Computed values

| crystal | space group | functional | volume [Å³/atom] |
|---|---|---|---|
| AlAs$_{4}$Ga$_{2}$In | P$\bar{4}$2m | PBE | 25.1 |